First-principles data

* hexagonal ZnTiO$_3$, selenium atom occupying a zinc lattice site, 1 in every 8 substituted: r2SCAN a-axis length 5.122 Å, c-axis lattice parameter 13.96 Å, mean dopant-site bond length (CN = 6) 2.461 Å, relative variation of the volume per atom 2.105 %
* SrFeO$_6$I(11-20) slab in P312, 5.2 Å thin film: r2SCAN (remark: not the ground state) surface energy γ 0.82 J/m²
* In5AlSb6 in P3m1, S substituting for Sb (site 4 of 6), 1 in 18: HSE06 calculated energy gap between occupied and unoccupied states 0.000 eV
* Rh$_2$CoAl$_3$ in P4/mmm: HISS calculated energy gap 0.00 eV